- Ba2LaReO6 (Fm-3m): r²SCAN bulk over shear modulus 3.25, longitudinal sound speed 5.19 km/s, transverse sound speed 2.42 km/s, mean sound speed 2.73 km/s, Debye temperature 322 K, minimum lattice thermal conductivity 0.88 W/(m K)
- CuMn3O8 (R-3m): r²SCAN+U net magnetic moment 0.00 μB per atom